{"formula": "Cd on W's site in free-standing monolayer 2H-WSe2", "xc": "r2SCAN+rVV10", "remark": "a lower bound, as the guest's own compounds aren't counted; not checked against measurements", "uncharged-defect formation energy (W-rich, μ_Cd from bulk hcp Cd) [eV]": 4.47, "uncharged-defect formation energy (Se-rich, μ_Cd from bulk hcp Cd) [eV]": 2.85}
{"formula": "substitutional defect (NH3)_S in an unsupported 2H-MoS2 monolayer", "xc": "r2SCAN+rVV10", "remark": "the same atoms are lower as another defect; not checked against measurements", "formation energy when neutral (from N2 gas, H2 gas and α-S) [eV]": 1.71}
{"formula": "Au on S's site in free-standing monolayer 2H-WS2", "xc": "rev-vdW-DF2", "remark": "a lower bound, as the guest's own compounds aren't counted; not checked against measurements", "formation energy in charge state 0, W-rich conditions, with Au in equilibrium with fcc Au [eV]": 2.44, "formation energy in charge state 0, S-rich conditions, with Au in equilibrium with fcc Au [eV]": 3.69}
{"formula": "In atom occupying the N lattice site of a freestanding h-BN single layer", "xc": "rev-vdW-DF2", "remark": "a lower bound, as the guest's own compounds aren't counted; not checked against measurements", "formation energy of the neutral defect (B-rich, In from solid In) [eV]": 5.71, "formation energy of the neutral defect (N-rich, In from solid In) [eV]": 8.26}
{"formula": "Mn_Mo–V_Te complex in free-standing monolayer 2H-MoTe2", "xc": "r2SCAN+rVV10", "remark": "not checked against measurements", "formation energy when neutral (from α-Mn, bcc Mo and solid Te) [eV]": 2.57}